{"compound": "vaporization of 1/4 Ta4F20(s) as TaF5(g)", "system": "molecular crystal, space group C2/m, Z = 1 in the primitive cell", "method": "r2SCAN-D4//rev-vdW-DF2", "remark": "the same calculation in rev-vdW-DF2 missed its lab check on differences between like compounds", "static sublimation energy (no vibrations) [kJ/mol]": 105.6, "sublimation enthalpy at 298 K [kJ/mol]": 100.9}
{"compound": "transition state for protolytic elimination of HCl from WCl5 + CH3CH(CH3)OH to form W(CH3CH(CH3)O)Cl4 in the gas phase", "system": "doublet pathway", "method": "ωB97X-D3(BJ)", "magnitude of the imaginary frequency [cm-1]": 910, "total Hirshfeld charge on the first reactant's atoms [e]": -0.14, "net spin population on the first reactant's atoms": 1.00}
{"compound": "zinc-blende Ge0.5Si0.5", "space_group": "No. 216", "system": "point defect Li_Si, dopant-favourable growth limit, (Δμ_Li, Δμ_Si) = (-0.6, 0) eV with respect to the elements", "method": "r2SCAN with HSE06 band edges", "remark": "not checked against measurements", "formation energy with Fermi level at valence band top (charge 0) [eV]": 3.01, "formation energy with Fermi level at valence band top (charge -2) [eV]": 3.98}
{"compound": "unmodified ruthenium (0001)", "system": "ordered monolayer of the sulfonic acid C12H26O3S (R-SO3H → RSO3* + ½ H2, R = dodecyl), 4.54 molecules/nm², 2 per cell", "method": "r2SCAN+rVV10 on rev-vdW-DF2 geometries", "remark": "not checked against measurements", "reaction energy per molecule (from the uncoated surface and the gas, negative if favourable) [eV]": -3.12, "work function of the uncoated surface [eV]": 5.16}
{"compound": "BBr3···N2H4 precursor complex on the gas-phase protolysis pathway to BBr2NHNH2 + HBr", "system": "multiplicity = 1", "method": "r2SCAN-D4//ωB97X-D3(BJ)", "remark": "not checked against measurements", "enthalpy at 298 K relative to the separated reactants [kJ/mol]": -138.5}
{"compound": "H-terminated Si(100)-(2×1) (one H per dimer atom)", "system": "C atom (in C3H9HfO3; bonded to 3 H and O; one of 3 alike) of the adsorbed product of the step Si-H* + Hf(OMe)4 → Si-Hf(OMe)3* + MeOH, coverage = 0.85/nm2", "method": "r2SCAN ΔSCF on r2SCAN+rVV10 geometries", "remark": "its lab check passed, but had no case like this; the product may have lower forms", "core-level C 1s binding energy (from the vacuum level of the adsorbate-free surface, calibrated to one measured line) [eV]": 291.61}
{"compound": "rearranged OH-bearing amorphous Al2O3 surface at an adsorbed HCl coverage of 3.6 nm⁻²", "system": "surface area of 1.11 nm² per cell", "method": "r2SCAN+rVV10", "remark": "a rebuilt layer, which a real surface needn't reach; one patch of a glass that a learned potential made", "mean Bader charge (added Cl bonded to 1 Al) [e]": -0.82, "mean Cl-Al bond length (added Cl bonded to 1 Al) [Å]": 2.197}
{"compound": "gaseous MnS", "system": "name: manganese monosulfide", "method": "B2GP-PLYP-D3(BJ)//ωB97X-D3(BJ)", "remark": "not checked against measurements; a ground state's spin is unsure", "adiabatic electron affinity [eV]": 1.87, "anion vertical detachment energy [eV]": 1.95}
{"compound": "cubic C", "space_group": "No. 227", "system": "1/2[1-10](111) slip, on the shuffle plane, slip plane stretched equibiaxially by 2%", "method": "HSE06 on r2SCAN geometries", "remark": "not checked against measurements", "unstable stacking fault energy (relaxed only along the normal) [mJ/m²]": 9798}
{"compound": "an O vacancy with added H near the interface of amorphous Al2O3 on amorphous InGa3Zn2O8", "system": "0.8 Å into the amorphous InGa3Zn2O8 from interface 2", "method": "TASK", "remark": "one site in one model; the glass itself may hold the carrier; the passivant doesn't stay bonded at the defect; includes a wider rearrangement of the stack; the same calculation in HSE06 missed its lab check", "transition level above valence band of amorphous InGa3Zn2O8 (+3/+1) [eV]": 2.38}
{"compound": "AlN", "system": "point defect Gd_Al", "method": "DD-RSH-CAM", "zero phonon line (electron capture at charge +1) [eV]": 5.52, "relaxation energy (electron capture at charge +1) [eV]": 0.81, "mean phonon energy (electron capture at charge +1) [meV]": 73, "lower bound on the Huang Rhys factor (electron capture at charge +1)": 11.1, "classical barrier to nonradiative capture (electron capture at charge +1) [eV]": 6.85, "emission peak if radiative (electron capture at charge +1) [eV]": 4.71}
{"compound": "interstitial H near the interface of nitrided SiO2 on 4H-SiC(11-20)", "system": "depth of 3.8 Å in amorphous SiO2 from interface 2, 1 N neighbor(s) in charge state +1, 1 Si neighbor(s) in charge state -1", "method": "HSE06 hybrid DFT", "remark": "one site in one model; one charge is only metastable; its depth differs with its charge; this method missed its lab check; includes rebonding", "mass-weighted displacement ΔQ between the charge states (+1/0) [amu^½ Å]": 4.2}